DFT results

formula	space group	case	method	remark	surface energy γ [J/m²]	experiment
moganite (SiO₂)	C2/c	(001) slab, film thickness 13.7 Å	r2SCAN meta-GGA	-	2.38	SiO2 (amorphous): mean surface energy = 0.27 J/m² (surface enthalpy)
ScAlN2	Pna21	(010) surface, 3.4 Å film	r2SCAN meta-GGA	-	1.73	-
GaAlNAs	P3m1	(11-20) surface, 5.4 Å film	DFT (PBEsol)	doubtful: it includes the strain energy of another functional's geometry	0.49	-
Nb₅Te₄ (niobium telluride)	I4/m	(001) slab, film thickness 7.3 Å	PET-OMat-S (machine-learned potential)	-	1.04	-